r²SCAN+rVV10 run on La2Ir2Sn in C2/c finished: ΔHf = -0.85 eV atom⁻¹
DFT (r2SCAN) run on cubic perovskite SrGeO3 finished: ΔHf = -2.44 eV atom⁻¹
DFT (r2SCAN) run on DyBi3O6 in R-3 finished: ΔHf = -1.87 eV atom⁻¹
HSE06+D3 run on GaS in R-3m finished: ΔHf = -0.76 eV atom⁻¹ [experimental value: GaS (P63/mmc): formation enthalpy -50 kcal/mol (298 K)]
r²SCAN+rVV10 run on La2InO2 in I4/mmm finished: ΔHf = -2.68 eV atom⁻¹
DFT (PBEsol) run on Hf3Si2 in P4/mbm finished: ΔHf = -0.87 eV atom⁻¹
r²SCAN+rVV10 run on In3Se2S2 in R-3m finished: ΔHf = -0.67 eV atom⁻¹
r²SCAN+rVV10 run on Co2ZnB in C2/m finished: ΔHf = -0.14 eV atom⁻¹